Computed values

Crystal & System & Functional & Remark & Result \\
\hline
β2(2×4) GaAs (001) slab with an otherwise bare surface & reaction AsH2C(CH3)3(g) + CH3* → AsHC(CH3)3* + CH4(g) (exchange with a surface group; the molecule's H atom bonds to the surface group's C atom, and the rest of the molecule stays on the surface) at a surface Ga atom at the trench's edge, neighbouring As site occupied by H, cell area 2.55 nm² & ωB97M-V//r2SCAN+rVV10 & not checked against measurements & activation energy from the adsorbed state 1.84 eV; ΔE$_{TS}$ with reactants at infinite separation as reference 0.73 eV; E$_{b}$,rev referenced to the adsorbed products 1.36 eV \\
(0001)-oriented beta-Si$_{3}$N$_{4}$ with surface concentrations of 6.0 NH$_{2}$/nm2 and 6.0 NH/nm2 & reaction N-H* + Ge(OEt)4 → N-Ge(OEt)3* + EtOH (first ligand exchange), 1.50 nm² supercell & rev-vdW-DF2//r2SCAN+rVV10 & r2SCAN+rVV10 missed its lab check on barriers & activation energy from the adsorbed state 0.52 eV; saddle-point energy relative to the reactant asymptote -0.27 eV; reverse activation barrier E$_{a}$,r with respect to the adsorbed products 0.45 eV; overall barrier E$_{b}$ (biggest climb from any state to a downstream state, up to and including desorption) 0.52 eV \\
α-cristobalite SiO2(101) with 4.9 single silanols per nm² & etch step (*CH2)SiF3 + HF(g) + NH3(g) → *CH3 + NH3(g) + SiF4(g) (HF breaking the last Si-C back bond, with NH3 as the proton's relay), 1.63 nm² cell & HSE06-D3(BJ)//r2SCAN+rVV10 with a ωB97M-V cluster correction & r2SCAN+rVV10 missed its lab check on barriers; a barrierless path may exist; a higher saddle may lie on the way; a proton is already shared or passed in the adsorbed state; the saddle covers only a later part of the step & activation energy from the adsorbed state 1.57 eV \\
bare wurtzite ZnO(10-10) & reaction NH3 → NH2* + H* (dissociative adsorption), 1.34 nm² cell & HSE06-D3(BJ)//r2SCAN+rVV10 & r2SCAN+rVV10 missed its lab check on barriers & activation energy from the adsorbed state 0.88 eV; saddle-point energy relative to the reactant asymptote -0.54 eV; reverse activation barrier E$_{a}$,r 0.11 eV \\
β-ZrF$_{4}$(100) bearing one additional ZrF$_{4}$ unit & ligand transfer F* + SiCl4 → Cl* + SiFCl3, which hands Cl to the added Zr atom (originally bonded to 6 F; already with 1 Cl in place of as many F), 1.54 nm² surface cell & HSE06-D3(BJ)//r2SCAN+rVV10 & r2SCAN+rVV10 missed its lab check on barriers & activation energy from the adsorbed state 0.74 eV; saddle-point energy relative to the separated reactants 0.16 eV; reverse barrier height referenced to the adsorbed products 0.85 eV; largest cumulative energy rise from any state to a later one on the reaction and desorption pathway 0.74 eV \\
GaN(10-10) with NH$_{2}$ on every surface Ga and H on every surface N, one per atom & reaction NH2* + N2H4 → NHNH2* + NH3 (surface group's replacement), 0.99 nm² surface cell & RPBE//r2SCAN+rVV10 & not checked against measurements; a lower path may exist & activation energy from the adsorbed state 2.06 eV; ΔE$_{TS}$ with reactants at infinite separation as reference 2.08 eV; E$_{b}$,rev referenced to the adsorbed products 1.92 eV \\
H-passivated 4H-SiC(11-20) & reaction Cl(g) + H* → HCl(g) (abstraction by a radical) at a surface Si atom, 1.07 nm² surface cell & rev-vdW-DF2//r2SCAN+rVV10 & r2SCAN+rVV10 missed its lab check on barriers; a barrierless path may exist; a lower path may exist; other bonds change too & activation energy relative to the initial point of the path 0.29 eV; ΔE$_{TS}$ with reactants at infinite separation as reference -0.66 eV; E$_{b}$,rev referenced to the adsorbed products 0.50 eV; max(E$_{j}$ − E$_{i}$) over all states i and later states j of the reaction path, including the desorbed state 0.43 eV \\
hydroxylated monoclinic HfO2(-111), with 2.3 terminal OH and 2.3 bridging OH per nm² & reaction O-H* + TaF5 → O-TaF4* + HF (first ligand exchange), 1.31 nm² cell & rev-vdW-DF2//r2SCAN+rVV10 & r2SCAN+rVV10 missed its lab check on barriers; a higher saddle may lie on the way; a lower path may exist & activation energy from the adsorbed state 1.14 eV; saddle-point energy relative to the reactant asymptote -1.97 eV; reverse barrier from an intermediate 0.75 eV; overall barrier E$_{b}$ (biggest climb from any state to a downstream state, up to and including desorption) 1.75 eV \\
α-AlF$_{3}$(01-12), six-coordinated site & ligand transfer F* + SOCl2 → Cl* + SOFCl, which hands Cl to a top Al atom (originally bonded to 6 F), 1.92 nm² surface cell & HSE06-D3(BJ)//r2SCAN+rVV10 & r2SCAN+rVV10 missed its lab check on barriers; a lower path may exist; the saddle may be that of another motion & activation energy from the adsorbed state 1.21 eV; saddle-point energy relative to the separated reactants -0.27 eV; reverse barrier height referenced to the adsorbed products 0.38 eV; largest cumulative energy rise from any state to a later one on the reaction and desorption pathway 1.70 eV \\
otherwise uncovered (110) surface of GaSb & reaction AsH2* → AsH* + H* (decomposition of an adsorbed fragment; the group's H moves to a surface Sb atom that is three or more bonds from its site, and its As atom bonds to a surface Ga atom that is two bonds from its site) at two bonded surface atoms (Ga-AsH2 and Sb-H), 1.58 nm² surface cell & HSE06-D3(BJ)//r2SCAN+rVV10 & r2SCAN+rVV10 missed its lab check on barriers; the surface rearranged as it relaxed & forward activation energy 1.60 eV; reverse activation barrier E$_{a}$(rev) 0.22 eV \\
H/Si(100)-(2×1) with one H at each end of every dimer & reaction Si-H* + AlCl3 → Si-Cl* + AlHCl2 (ligand's swap with surface hydrogen), 1.18 nm² supercell & rev-vdW-DF2//r2SCAN+rVV10 & not checked against measurements & activation energy from the adsorbed state 0.77 eV; saddle-point energy relative to the reactant asymptote 0.02 eV; reverse activation barrier E$_{a}$,r with respect to the adsorbed products 0.32 eV; overall barrier E$_{b}$ (biggest climb from any state to a downstream state, up to and including desorption) 1.22 eV \\
Ge(100)-2×1 with both atoms of every dimer capped by a single H & reaction Ge-H* + AlCl3 → Ge-Cl* + AlHCl2 (ligand's swap with surface hydrogen), 1.28 nm² surface cell & RPBE//r2SCAN+rVV10 & not checked against measurements & activation energy from the adsorbed state 0.69 eV; ΔE$_{TS}$ with reactants at infinite separation as reference 0.73 eV; E$_{b}$,rev referenced to the adsorbed products 0.14 eV; max(E$_{j}$ − E$_{i}$) over all states i and later states j of the reaction path, including the desorbed state 0.73 eV \\
clean, dimer-reconstructed Si$_{0.5}$Ge$_{0.5}$(100) with buckled dimers in a p(2×2) cell & etch step (*Ge)2(*SiF)GeF → the surface without it + GeF2(g) (GeF2 leaving, with its neighbour's F; once the site has reacted with 1 F2), 1.22 nm² surface cell & HSE06-D3(BJ)//r2SCAN+rVV10 & r2SCAN+rVV10 missed its lab check on barriers; for the first to leave a perfect terrace; it's only for a move to another site; one random arrangement of the alloy; other bonds change too; the saddle covers only part of the step; the saddle may be that of another motion & reaction barrier height 3.96 eV; reverse barrier from an intermediate 0.61 eV; max(E$_{later}$ − E$_{earlier}$) over all pairs of states on the reaction pathway, desorption included 4.88 eV \\
(100) facet of HfF$_{4}$ & ligand transfer F* + Sn(CH3)4 → CH3* + SnF(CH3)3, which hands CH3 to a top Hf atom (originally bonded to 6 F), 1.52 nm² surface cell & HSE06-D3(BJ)//r2SCAN+rVV10 & r2SCAN+rVV10 missed its lab check on barriers & activation energy from the adsorbed state 0.59 eV; saddle-point energy relative to the separated reactants 0.07 eV; reverse barrier height referenced to the adsorbed products 0.65 eV \\
SiOCN glass (H atomic fraction 11%, model stoichiometry Si$_{40}$O$_{40}$N$_{18}$C$_{10}$H$_{14}$) & reaction Si-O + H2S → Si-SH + H-O of one molecule with one Si-O bond, bond with min. E$_{TS}$ among those tested & r2SCAN+rVV10 & barely checked against measurements; the glass is a bond-switching model; probably about 0.2 eV too low, to judge by coupled cluster on molecules & barrier height from the molecule's lowest-energy configuration adjacent to the bond 1.53 eV \\
hydroxylated α-Al2O3(0001), with 15.3 bridging OH per nm² & reaction O-SiH2(NHtBu)* + H2O → O-SiH2(OH)* + tBuNH2 (co-reactant's ligand exchange; following O-H* + SiH2(NHtBu)2 → O-SiH2(NHtBu)* + tBuNH2; the grafted Si is bonded to one O of the surface), 1.37 nm² cell & rev-vdW-DF2//r2SCAN+rVV10 & r2SCAN+rVV10 missed its lab check on barriers & activation energy from the adsorbed state 0.96 eV; saddle-point energy relative to the reactant asymptote 0.34 eV; reverse barrier from an intermediate 1.20 eV \\
LiF(100) & ligand transfer F* + Hacac → acac* + HF, which hands acac to a top Li atom (originally bonded to 5 F), 1.18 nm² cell & r2SCAN+rVV10 & this method missed its lab check on barriers; a higher saddle may lie on the way; a lower path may exist; the barrier may be largely the molecule's release from another site; the saddle may be that of another motion & activation energy from the adsorbed state 2.14 eV; saddle-point energy relative to the separated reactants 1.47 eV \\
bare W(110) & reaction Et* → CH2=CH2* + H* (ligand's decomposition on a metal; following C2H6 → Et* + H), 1.13 nm² cell & r2SCAN+rVV10 & - & forward activation energy 0.26 eV; reverse activation barrier E$_{a}$(rev) 0.73 eV \\
unmodified (001) face of monoclinic-phase WO$_{3}$ & etch step SF6(g) → F (on 1 W) + SF5 (on 1 O) (SF6 breaking its S-F bond), 1.08 nm² surface cell & HSE06-D3(BJ)//r2SCAN+rVV10 & not checked against measurements; a lower path may exist & activation energy from the adsorbed state 3.04 eV; saddle-point energy relative to the separated reactants 2.64 eV; barrier height for the reverse reaction 2.60 eV; effective barrier, defined as the largest rise from any state to a later state 3.04 eV \\
monoclinic ZrO$_{2}$(-111) bearing 4.5 bridging OH per nm² (hydroxylated) & reaction O-Ti(OiPr)3* + H2O → O-Ti(OH)(OiPr)2* + iPrOH (co-reactant's ligand exchange; following O-H* + Ti(OiPr)4 → O-Ti(OiPr)3* + iPrOH; the grafted Ti is bonded to two O of the surface), 1.33 nm² supercell & r2SCAN+rVV10 & this method missed its lab check on barriers & activation energy from the adsorbed state 0.73 eV; saddle-point energy relative to the reactant asymptote 0.13 eV; reverse activation barrier E$_{a}$,r with respect to the adsorbed products 0.07 eV; overall barrier E$_{b}$ (biggest climb from any state to a downstream state, up to and including desorption) 0.89 eV \\
RuAl(110) with 1.0 Br per nm² on its terrace & etch step *Ru + *Br → RuBr(g) (the Ru is an adatom, and takes Br from the terrace), 1.00 nm² cell & rev-vdW-DF2//r2SCAN+rVV10 & not checked against measurements; its electronic state is in doubt; r2SCAN+rVV10's magnetism here may be an artefact & barrier height 0.17 eV; reverse barrier height referenced to the adsorbed products 0.34 eV \\
clean (110) face of GeO$_{2}$ in the tetragonal rutile structure & etch step CF4(g) → CF3 (on 1 O) + F (on 1 Ge) (CF4 breaking its C-F bond), 1.07 nm² surface cell & RPBE//r2SCAN+rVV10 & not checked against measurements; sensitive to the slab's thickness & activation energy from the adsorbed state 2.12 eV; saddle-point energy relative to the separated-reactant asymptote 2.34 eV; backward barrier 2.71 eV; overall E$_{a}$ (max. rise from any state to a later state) 2.34 eV \\
non-crystalline InGaZnO$_{4}$ bearing 6.9 surface OH groups per nm² & reaction O-H* + InMe2(dmp) → O-InMe(dmp)* + CH4 (first ligand exchange; dmp = 3-dimethylaminopropyl), 1.16 nm² supercell & HSE06-D3(BJ)//r2SCAN+rVV10 & r2SCAN+rVV10 missed its lab check on barriers; one patch of a glass that a learned potential made & activation energy from the adsorbed state 0.91 eV; saddle-point energy relative to the reactant asymptote -0.48 eV; reverse activation barrier E$_{a}$,r with respect to the adsorbed products 1.86 eV; overall barrier E$_{b}$ (biggest climb from any state to a downstream state, up to and including desorption) 0.91 eV \\
pristine (010) facet of β-phase Ga$_{2}$O$_{3}$ & etch step CHF3(g) → CF2 (near the surface, with no covalent bond to it) + F (on 2 Ga) + H (on 1 O) (CHF3 breaking its C-F bond), 1.37 nm² surface cell & HSE06-D3(BJ)//r2SCAN+rVV10 & not checked against measurements; other bonds change too; the surface is metastable, as it has a lower form & activation energy from the adsorbed state 0.91 eV; saddle-point energy relative to the separated-reactant asymptote 0.36 eV; backward barrier 0.38 eV \\